Simulation summary

Calculations on In27BiP26 (F-43m) with r2SCAN+rVV10 yield a volumetric mass density of 4.89 g/cm³, a decomposition energy (negative if stable) of 12 meV atom⁻¹ and a cohesive energy of the solid of 3.41 eV atom⁻¹.
With r2SCAN, we obtain for the (110) surface of Nb3Sb2Te5 (I-43m) (remark: may be polar) a surface formation energy of 0.85 J m⁻².
Calculations on Be2TeSe (P-4m2) with HSE06 yield a calculated band gap of 2.60 eV.
Calculations on Mg3Ti9O20 (Cm) with r2SCAN yield a formation energy per atom of -3.27 eV atom⁻¹.
With PBEsol, we obtain for a dilute Rh solute in YTa2N4 (Cmcm) a heat of solution of rhodium on the tantalum sublattice of 2.28 eV, an enthalpy of solution of Rh substituting for Ta at the solubility limit of 2.51 eV and a misfit volume of substitutional rhodium on the tantalum sublattice of -1.3 Å3.
With a learned potential, on slabs that it relaxed and DFT didn't, we obtain for Pr6GeN4 (Cmcm) a weighted surface energy ⟨γ⟩ from the Wulff construction (slabs optimised with an ML potential, not with DFT) of 1.18 J m⁻², a Wulff area fraction of the main facet family from slabs relaxed with a machine-learning potential but not with DFT of 38 %, a Wulff shape flatness (MLIP-relaxed slabs, no DFT relaxation) of 1.037, an elongation of the equilibrium crystal shape from slabs relaxed with a machine-learned potential rather than DFT of 1.14 and a sphericity Ψ of the Wulff construction from slabs optimized with a machine-learned interatomic potential and not with DFT of 0.92.
With r2SCAN, we obtain for NdU2Ni9 (R-3m) (remark: 4f moments left out) a total magnetic moment per atom of 0.00 μB/atom.
Calculations on Cu3VO6 (Cmc21) with HSE06 yield a calculated minimum direct band gap of 2.45 eV.
With r2SCAN, we obtain for Mg6GeO8 (Fm-3m) a volumetric mass density of 3.90 g/cm³, a decomposition energy (negative if stable) of 11 meV atom⁻¹ and a cohesive energy of the solid of 5.23 eV atom⁻¹.
With r2SCAN+rVV10, we obtain for SrAlSiN3 (P2_1) a calculated minimum direct band gap of 3.95 eV.
With a search for hops corrected in HSE06 (with a learned potential, which alone relaxed some or all structures), we obtain for Y3Fe4GaO12 (I-42d) a HSE06 migration barrier of interstitial Cu along the lowest-energy path of 0.411 eV.
Calculations on Cd2Si2As3P (C2) with HSE06 yield an atomic volume of 23.2 Å³/atom.
Calculations on a (111) slab of CuAs2O6 (C2/m) with r2SCAN+U yield a surface formation energy of 0.88 J m⁻².
Calculations on AgCuZrTe3 (C2/m) with r2SCAN yield a formation energy per atom of -0.58 eV atom⁻¹.
With r2SCAN, we obtain for a (20-21) slab of YbMn2Sb2 (P-3m1) a surface formation energy of 0.70 J m⁻².
With r2SCAN, we obtain for Li3ScO3 (R-3) a bulk modulus B of 110 GPa.